Calculated properties

Q: What does OFR2 give for SnPb3O8 (space group Pm) (remark: doubtful: it includes the strain energy of another functional's geometry)?
A: The energy of mixing from PbO2 and SnO2 in the Pnma structure is 9.838 meV/atom.